Simulation summary

compound; space group; system; theory; remark; result
surface reaction PH3_ads → PH2_ads + H_ads on single-crystal Ir(111); -; -; optB88-vdW//rev-vdW-DF2; not checked against measurements; reaction energy (each species adsorbed separately) -0.67 eV
SiCl2/C49-TiSi2(021) (Si-terminated, a < c < b); -; -; detailed balance with unit sticking on RPBE//rev-vdW-DF2; the same calculation in rev-vdW-DF2 missed its lab check on binding energies; "log10 of the desorption rate constant in s⁻¹ (200 °C) 2.0; log10 of the desorption rate constant in s⁻¹ (300 °C) 4.5; log10 of the desorption rate constant in s⁻¹ (400 °C) 6.3"
planar-constrained hexagonal h-Al0.83Sc0.17N with 16.7% of the cations replaced by Y; -; zero stress, one Al32Sc8Y8N48 special quasirandom structure (SQS); r²SCAN+rVV10; -; "volume per cation site 23.08 Å³; c/a ratio 1.273"
gas-phase dissociative electron attachment e⁻ + SiH3(NEt2) → SiH3⁻ + NEt2; -; -; B2GP-PLYP-D3(BJ)//ωB97X-D3(BJ); not checked against measurements; thermochemical threshold energy at 0 K 2.50 eV
aqueous cleavage of the Si-O bond of Si(OH)3-OB(OH)3⁻ (a cluster model of borosilicate glass) by HF with H3O⁺; -; reactants plus 3 explicit H2O, preformed etchant complex conc. 1 M, associative mechanism; LC-ωPBE-D3(BJ)/SMD//B3LYP-D4; "this method missed its lab check; the change with temperature is unreliable"; log10 of the Eyring rate per bond in s⁻¹ (80 °C, 1 mol/L of preassociated etchant) 5.2
Co; P63/mmc; free-standing 0.4 nm thick (0001) film, 2 atomic layers; DFT-PBEsol; -; "largest atomic magnetic moment 1.68 μB; net sum of the atomic magnetic moments (per 2-atom cell) 3.36 μB"
the gas-phase reaction Li(iPr-amd) + H2O → Li(OH) + HiPr-amd; -; iPr-amd: N,N'-diisopropylacetamidinato; PBE0-D3(BJ); "not checked against measurements; the saddle lies below the separated products; the reactants first form a complex; the barrier from the reactants' complex may be much higher"; "activation enthalpy at 298 K (one step, from separated reactants) -70.1 kJ/mol; activation entropy at 298 K and 1 bar (one step, from separated reactants) -158 J/(mol K)"
Si(100)-(2×1), with one H on each dimer atom; -; "C atom (in C6H19AlN3; bonded to 3 H and N; C-N 1.48 Å; one of 2 alike) of reacted Al(NMe2)3 (turned into C6H19AlN3 (with H from the slab, on Si)), coverage 0.85 per nm²"; r²SCAN on r²SCAN+rVV10 geometries; other products may be lower; "Bader charge of C (ground state) 0.25 e; Bader charge of C (with the core hole, counting its charge) -0.83 e; adsorbate's gain of Bader electrons with the core hole (which overstates the charge transfer) 0.12; range of the initial-state C 1s shifts over the like atoms (highest less lowest) 0.13 eV"